Simulation summary

- ordered ZnTe0.5Se0.5 (P-4m2, No. 115): AM05 E_mix (ref. ZnTe and ZnSe, both F-43m) 22.90 meV/atom